DFT results

Crystal; Theory; Remark; Effective work function (EWF) [eV]
amorphous HfO2–Ta3Y interface; r²SCAN; "a learned potential made the glass; this method failed a lab check: effective work function on HfO₂"; 3.37